Calculated properties

crystal & symmetry & system & theory & remark & result \\
\hline
IrZn₂Ge & P6₃/mmc, #194 & - & PBEsol & - & bulk modulus 154 GPa \\
CsK2TlCl4 & P2/m & +1.6% biaxial strain in the (001) plane & LDA & - & strain-induced change in total energy 0.906 meV/atom; avg. in-plane stress (+ = tension) 0.325 GPa \\
CuPSe & Pmn2₁, #31 & - & MACE-MPA-0 (machine-learned potential) & - & G_H 21.73 GPa; E_Hill 57.80 GPa; ν (Hill average) 0.330; v_L (polycrystal) 4.009 km/s; S-wave velocity of the polycrystalline material 2.021 km/s; Debye temperature derived from elastic moduli 257.2 K \\
TaIrRhZn & I-4m2 & +1.5% uniaxial strain along [001] & PET-OMat-S (machine-learned potential) & - & softest optical mode frequency at q = 0 (negative if unstable) 118.4 cm^-1 \\
TaZrMoP₃ & R3, #146 & - & PBEsol & - & mean atomic volume 16 Å^3/atom \\
SrNi2As2 & P-3m1 & - & PBEsol & - & bulk resistivity at room temperature 17 μΩ cm \\
LaScIn₂O₆ & R3̄, #148 & uniaxially strained by +1.6% along [112̄0], zero transverse strain & PBEsol & - & softest optical mode frequency at q = 0 (negative if unstable) 102.1 cm^-1; average high-frequency dielectric constant 4.271; polarization-averaged long-wavelength refractive index 2.067 \\
Cs₄AuCuAs₂ & C2/m, #12 & uniaxially strained by +1.5% along [100], zero transverse strain & PBEsol & - & strain-induced change in total energy 0.735 meV/atom; σ (uniaxial, tension positive) 0.455 GPa \\
SiSSe & Ima2 & at 2 GPa & rVV10 & - & calculated smallest direct gap 1.998 eV \\
Hf₄PtCo & P4/mmm, #123 & - & MACE-MPA-0 (machine-learned potential) & - & bulk modulus 138 GPa \\
CaLuGaSi & Amm2, #38 & - & HSE03 & - & average DOS within approximately ±0.2 eV of the Fermi level 0.549 states/eV per atom \\
Cd3SbCl3 & Pm & - & PBEsol & - & bulk modulus 12 GPa \\
3R-niobium disulfide & - & -0.5% equibiaxial strain in (0001) & GFN1-xTB (tight binding) & doubtful: it relaxed to a cell whose proportions differ from the given one's by over 8% & mean atomic volume 16 Å^3/atom \\
Mo₄Ag & I4/m, #87 & - & PBEsol & - & out-of-plane (c-axis) ρλ product 8.053 10⁻¹⁶ Ω m²; ν (Hill average) 0.365; v_L (polycrystal) 5.602 km/s; S-wave velocity of the polycrystalline material 2.582 km/s; Debye temperature derived from elastic moduli 346.3 K \\
Ga₇P₅Sb₂ & R3m, #160 & - & MS0 & doubtful: it includes the strain energy of another functional's geometry & heat of formation -0.3 eV/atom \\
MgTi₂Ir & Fm3̄m, #225 & constrained to the MgSc₂Ir lattice & HSE06 & - & average DOS within approximately ±0.2 eV of the Fermi level 0.893 states/eV per atom; ⟨v_F⟩ 2.389 10⁵ m/s \\